Simulation summary

When Sc4PI5 (space group C2/m) is calculated with r2SCAN+rVV10, the mean net atomic charge of Sc from Bader analysis is 1.53 e, the mean net atomic charge of P from Bader analysis is -2.37 e and the mean net atomic charge of I from Bader analysis is -0.75 e.